{"formula": "Rh(CH₃CH(CH₂)CH₃) bound to the mixed Al–Rh termination of RhAl(110)", "xc": "optB88-vdW//rev-vdW-DF2", "remark": "the same calculation in rev-vdW-DF2 missed its lab check", "formation energy (against Rh(s), CH4(g) and H2(g)) [eV]": 2.79}
{"formula": "chlorine substituting for oxygen in amorphous Ga₂O₃", "case": "at an O site originally bonded to Ga at 1.86 Å, Ga at 1.94 Å, Ga at 2.05 Å, Ga at 2.08 Å, Fermi level at the conduction band minimum, against ½Cl2 and ½O2", "xc": "HSE06 (relaxed in HSE06)", "remark": "a learned potential made the glass; not checked against measurements; one site in one model; includes a lasting rearrangement of the glass; a lower form of another sort isn't counted", "formation energy (charge +1) [eV]": 3.22}
{"formula": "COOH on CO/Rh(111) at a precoverage of 6.0 CO/nm²", "case": "1.01 nm² cell", "xc": "RPBE//rev-vdW-DF2", "remark": "the same calculation in rev-vdW-DF2 missed its lab check on clean surfaces", "formation energy (against H2O(g), CH4(g) and H2(g)) [eV]": 2.11, "change in adsorption energy from the clean surface (positive if weaker) [eV]": 0.10}
{"formula": "atomic H adsorbed on Mo(110) precovered with 1.8 CH2CHCHCH2 per nm²", "case": "1.12 nm² cell", "xc": "r2SCAN+rVV10//rev-vdW-DF2", "remark": "the same calculation in rev-vdW-DF2 missed its lab check on clean surfaces", "formation energy (against H2(g)) [eV]": -0.98, "change in adsorption energy from the clean surface (positive if weaker) [eV]": -0.17}